crystal; system; functional; remark; result
interstitial In near the interface of amorphous Al2O3 on amorphous InGaZn4O7; 1.6 Å into the amorphous InGaZn4O7 from interface 2, bonded to 5 O at charge +3, bonded to 4 O + 1 Zn at charge +1; DFT-HSE06; "one site in one model; a metastable level; the glass itself may hold the carrier; includes a wider rearrangement of the stack; the defect moves or rebonds away from this site; not converged with the cell's size; this method missed its lab check"; "(+2/+1) charge transition level above the a-InGaZn4O7 VBM 2.22 eV; trap depth below the conduction band of amorphous InGaZn4O7, +2/+1 transition 0.25 eV; (+2/+1) charge transition level above the a-Al2O3 VBM 2.37 eV; trap depth below the conduction band of amorphous Al2O3, +2/+1 transition 3.07 eV"
Hf-site In near the a-HfO2/a-InGaZn4O7 interface; 6.0 Å into the amorphous HfO2 from interface 2, at a site bonded to 6 O; DFT-HSE06; "one site in one model; a metastable level; involves a charge at which the stack's own anions bond to each other; this method missed its lab check"; "(+1/0) charge transition level above the a-InGaZn4O7 VBM 2.07 eV; trap depth below the conduction band of amorphous InGaZn4O7, +1/0 transition 0.40 eV; (+1/0) charge transition level above the a-HfO2 VBM 1.92 eV; trap depth below the conduction band of amorphous HfO2, +1/0 transition 3.64 eV"